First-principles data

crystal & case & method & remark & result \\
\hline
bare Mo(110) & surface Mo atom (bonded to 2 H and 10 Mo; level with the adsorbate-free surface's top heavy atom; one of 2 alike) beside reacted H2 (split into 2 × H (on Mo)), coverage 0.89 per nm² & PBEsol ΔSCF on r2SCAN+rVV10 geometries & other products may be lower & core-level Mo 3d5/2 binding energy (from the Fermi level, calibrated to one measured line) 227.80 eV; core-level Mo 3d5/2 binding-energy shift (relative to the substrate's own line) -0.10 eV \\
bare (0001)-oriented ruthenium surface & Mo atom (bonded to 5 Cl, and to 3 Ru of the surface) of intact adsorbed MoCl5, surface concentration Γ = 0.99 nm⁻² & PBEsol ΔSCF on r2SCAN+rVV10 geometries & its lab check passed, but had no case like this; its calibration, in a metal, may not carry over; about the mean of a spin-split line; less sure for a transition metal in a compound & core-level Mo 3d5/2 binding energy (from the Fermi level, calibrated to one measured line) 228.33 eV \\
bare NiAl(110) surface & Mo atom (in Cl3MoO; bonded to O and 3 Cl, and to Ni and Al of the surface) of reacted MoOCl4 (split into Cl3MoO (on Al and Ni) and Cl (on Al and Ni)), surface concentration Γ = 1.08 nm⁻² & RPBE ΔSCF on r2SCAN+rVV10 geometries & its lab check passed, but had no case like this; its calibration, in a metal, may not carry over; other products may be lower; less sure for a transition metal in a compound & core-level Mo 3d5/2 binding energy (from the Fermi level, calibrated to one measured line) 228.82 eV \\
bare (110)-oriented tungsten surface & Mo atom (in Cl2Mo; bonded to 2 Cl, and to 4 W of the surface) of reacted MoOCl4 (split into Cl2Mo (on W), O (on W) and 2 × Cl (on W)), surface concentration Γ = 0.88 nm⁻² & RPBE ΔSCF on r2SCAN+rVV10 geometries & its lab check passed, but had no case like this; its calibration, in a metal, may not carry over; other products may be lower; less sure for a transition metal in a compound & core-level Mo 3d5/2 binding energy (from the Fermi level, calibrated to one measured line) 227.44 eV \\
amorphous Al$_2$O$_3$ with a surface fluorine density of 7.2 nm⁻² & Mo atom (in F6Mo; bonded to 6 F, and to O of the surface) of reacted MoF6 (turned into F6MoO (with O from the slab, on Al)), surface concentration Γ = 0.90 nm⁻² & PBEsol ΔSCF on r2SCAN+rVV10 geometries & its lab check passed, but had no case like this; one small patch, and a learned potential made the glass; the surface is metastable, as it has a lower form; its calibration, in a metal, may not carry over; other products may be lower; less sure, as electrons probably drifted into a level that the hole pulls down; functionals disagree widely; less sure for a transition metal in a compound & core-level Mo 3d5/2 binding energy (from the vacuum level of the adsorbate-free surface, calibrated to one measured line) 241.08 eV \\
bare (111)-oriented iridium surface & Mo atom (bonded to O and 4 Cl, and to 2 Ir of the surface) of intact adsorbed MoOCl4, surface concentration Γ = 0.98 nm⁻² & r2SCAN ΔSCF on r2SCAN+rVV10 geometries & its lab check passed, but had no case like this; partly dissociated, with a bond stretched by over 18%; its calibration, in a metal, may not carry over; at best metastable, as a reacted form is lower; less sure for a transition metal in a compound & core-level Mo 3d5/2 binding energy (from the Fermi level, calibrated to one measured line) 229.37 eV \\
Mo/a-Al$_2$O$_3$/Mo junction with (110)-oriented electrodes & Mo atom (bonded to 1 O at 2.08 Å, 9 Mo at 2.63 to 3.14 Å and 1 Al at 3.04 Å; in the electrode's outer plane) in a stack & LAK ΔSCF on r2SCAN geometries & atoms' shifts narrowly missed their lab check; one small model of the interface; the stack has a lower, rebuilt form & core-level Mo 3d5/2 binding energy (from the Fermi level, calibrated to one measured line) 228.22 eV; core-level Mo 3d binding-energy shift (relative to the mean line inside the electrode) 0.10 eV \\